Computed values

hydroxylated (-111) surface of monoclinic HfO2 with 2.3 terminal and 2.3 bridging OH groups per nm², surface Hf atom (bonded to 6 O, and to N of the adsorbate; 1.5 Å below the adsorbate-free surface's top heavy atom) beside intact adsorbed SiH(NMe2)3, coverage = 0.76/nm2
functional: r²SCAN+rVV10
distance from Hf to its nearest bonded O neighbour: 2.07 Å
longest Hf-O bond distance: 2.22 Å
interatomic distance of the Hf-N bond (substrate to adsorbate): 2.53 Å